We ran GGA-PBE on PtV3Zn8 [P4/mmm] (remark: not the ground state; doubtful) and found that its lattice parameter a is 3.815 Å, its lattice parameter c is 11.73 Å, its ρ is 8.466 g/cm^3 and its average nearest-neighbor distance is 2.698 Å.
When AgGdPt2Zn2 [Imm2] (-1.2% biaxial strain in the (001) plane) is calculated with GGA-PBE, the longest center-to-vertex distance in the Zn coordination polyhedron is 3.209 Å and the perpendicular strain ε_⊥ along the (001) normal is 1.206 %.